| compound | space group | case | functional | remark | result |
|---|---|---|---|---|---|
| amorphous ternary oxide containing gallium and zinc in a mole ratio of 1 to 1 | - | Ga atom (bonded to 5 O; 3.98 Å from the defect) at an O vacancy (charge +2; the missing O was bonded to 4 Zn; nearest metals Zn at 2.3 Å, Zn at 2.5 Å, Zn at 2.7 Å, Zn at 2.7 Å and Ga at 3.3 Å) | r2SCAN meta-GGA | such values missed their lab check; a learned potential made the glass | quadrupole coupling C_Q of ⁷¹Ga 12.7 MHz; field-gradient asymmetry η 0.55 |
| reaction Al(Me-amd)(CH3)2* → Al(Me-amd)(CH3)* + CH3* on Al/Cu-terminated η2-CuAl(001) (axes b < c < a) | - | Me-amd: N,N'-dimethylacetamidinate | optB88-vdW//rev-vdW-DF2 | this method puts whole depositions too far uphill | reaction energy (each species adsorbed separately) -0.75 eV |
| hexagonal silicon carbide | P6_3mc, #186 | As_Si at the C core of the vacancy-type Frank partial, 4H, 1/4[0001] Burgers vector, ⟨11-20⟩ line, (0001) fault, lowest core configuration found, one defect per 12.3 Å of dislocation line | HSE06 on r2SCAN geometries | the same calculation in r2SCAN missed its lab check in Si | binding energy to the dislocation (positive if they attract, charge +1) 0.27 eV |
| α-alumina | - | Ir_Al, charge -2, spin 1, about C3 symmetry, nucleus: Al with 6 O at 1.81 to 2.08 Å, 2.76 Å from the atom with the most spin, mean of 3 alike | PBEsol on HSE06 geometries | this charge is never the stable one; the isotropic part lacks core polarization | isotropic ²⁷Al hyperfine coupling a -1.76 MHz; axial ²⁷Al hyperfine coupling b (A∥ = a + 2b) 0.82 MHz |
| ordered Hf0.5Zr0.5O2 | Pc, #7 | Y_Hf–F_O, polar orthorhombic phase, Hf and Zr in alternate (001) planes, charge -1, spin 1/2, on the O site with 1 Hf and 2 Zr at a mean 2.11 Å, about C1 symmetry, nucleus: O with 2 Zr at 2.14 to 2.17 Å and 2 Hf at 2.14 to 2.19 Å, 2.17 Å from the atom with the most spin | HSE06 hybrid DFT | this charge is never the stable one | isotropic ¹⁷O hyperfine coupling a -2.72 MHz; axial ¹⁷O hyperfine coupling b (A∥ = a + 2b) -6.87 MHz; quadrupole coupling eQVzz/h of ¹⁷O -0.76 MHz; field-gradient asymmetry η 0.65; net spin on the atom (in its Voronoi cell) 0.084 electrons; net p spin on the atom (in its PAW sphere) 0.020 electrons |
| gaseous AsH(NiPr2) | - | name: (diisopropylamido)hydridoarsenic | ωB97M-V//ωB97X-D3(BJ) | not checked against measurements | adiabatic ionization energy 6.46 eV |
| reaction Rh(C2H4)2(acac)* → Rh(C2H4)(acac)* + C2H4* on Rh(211) precovered with 11.2 H per nm² | - | 1.78 nm² cell, acac: acetylacetonate | r2SCAN+rVV10//rev-vdW-DF2 | the same calculation in rev-vdW-DF2 missed its lab check on clean surfaces' barriers; DFT didn't follow the whole path; the slab's lower magnetic state isn't used; it binds differently on the clean surface | energy of the transition state less that on the clean surface, both relative to the gas 0.54 eV |
| zinc-blende ZnS | F-43m | Au on Zn's site, net spin 1 μB at charge 0 and 0 μB at charge -1 | HISS | such values missed their lab check | relaxation energy (charge 0, from the geometry of charge -1) 0.32 eV; Huang Rhys factor (charge 0, from the geometry of charge -1) 22; effective phonon energy (charge 0, along the 0/-1 configuration coordinate) 12 meV; relaxation energy (charge -1, from the geometry of charge 0) 0.36 eV; Huang Rhys factor (charge -1, from the geometry of charge 0) 23; effective phonon energy (charge -1, along the 0/-1 configuration coordinate) 13 meV |